Computed values

K₂CrOF₅ (space group C2/c), neutral interstitial helium, 36-site supercell
functional: HSE03
calculated widest gap near the Fermi level: 3.648 eV
calculated gap between filled and empty levels: 3.648 eV
net spin moment of the cell: 4 μB
largest spin moment on one atom: 1.035 μB

scandium bismuth iron oxide (ScBiFe₂O₆) (space group Amm2), neutral vacant oxygen site (next to 1 Fe), 30-site supercell
functional: GGA-PBEsol
remark: not the ground state; doubtful
calculated widest gap near the Fermi level: 0.329 eV